MACE-MPA-0 (machine-learned potential) run on tetragonal Ba2GaSbO6 (P4/mmm) finished: volume = 13.9 Å³ per atom
DFT-PBE run on PdTa2S4Se2, freestanding sheet finished: lattice constant a = 3.310 Å, lattice constant b = 18.68 Å, mean distance to the nearest neighbour = 2.450 Å, height between the outermost atoms = 3.645 Å
DFT-PBEsol run on CdSnAs2 (R-3m) finished: longitudinal speed of sound in a polycrystal = 3.978 km/s, transverse speed of sound in a polycrystal = 2.028 km/s, elastic Debye temperature = 240.2 K [experimental value: CdSnAs2 (I-42d): transverse speed of sound = 2.06 km/s, Debye temperature = 234.4 K (T -> 0 K)]
optB88-vdW run on tetragonal Pt5HgP (P4/mmm), +1.2% biaxial strain in the (001) plane finished: theoretical band gap = 0.00 eV
PET-OMat-S (machine-learned potential) run on orthorhombic Ti2NbVO8 (Immm) finished: shear modulus (Hill average) = 89.02 GPa, Young's modulus (Hill average) = 232.4 GPa
DFT-r2SCAN run on K2Zn6O7 (P42/mnm), +0.75% biaxial strain in the (100) plane finished: theoretical smallest direct gap = 1.347 eV
DFT-PBE run on Sc3In2N5 (R-3m), +1.5% biaxial strain in the (0001) plane (remark: without LO-TO splitting) finished: highest zone-center phonon frequency = 585 cm⁻¹
PBE+D3(BJ) run on monoclinic WSTe (Cm), -0.8% uniaxial strain along [100] finished: hole mass (harmonic mean over directions) = 1.038 m_e, energy relative to the unstrained cell = 0.195 meV/atom, uniaxial stress, positive in tension = -0.370 GPa